Simulation summary

wurtzite GaN with Cr on 8.33% of the cation sites, stress-free, one quasi-random Ga44Cr4N48 cell; DFT-HSE06 (remark: not checked against measurements); ε⊥(0) relative to c at fixed strain: 9.96; c-axis static dielectric constant, strain-clamped: 10.93
wurtzite-type ZnO with cadmium substituted on 25% of the cation sites, (0001)-oriented film at -3% biaxial strain, single Zn36Cd12O48 special quasirandom structure; r2SCAN+rVV10 (remark: not checked against measurements); ε⊥(0) relative to c at fixed strain: 9.50; c-axis static dielectric constant, strain-clamped: 10.02
ZnO (wurtzite), Ce content 2.08% of cation sites, compensating cation vacancies 2.08% of cation sites, zero pressure, one Zn46CeO48 SQS; DFT-PBEsol (remark: not checked against measurements); ε⊥(0) relative to c at fixed strain: 11.31; c-axis static dielectric constant, strain-clamped: 11.44